{"formula": "monoclinic HfO2", "case": "Ag dopant on a Hf site (Ag_Hf), charge -2, spin 1/2, about C1 symmetry, nucleus: Hf with 7 O at 1.99 to 2.27 Å, 3.7 Å from the atom with the most spin", "xc": "r2SCAN on HSE06 geometries", "remark": "hardly checked against measurements for such a metal; the isotropic part lacks core polarization", "isotropic ¹⁷⁷Hf hyperfine coupling a [MHz]": 13.1, "axial ¹⁷⁷Hf hyperfine coupling b (A∥ = a + 2b) [MHz]": 1.23}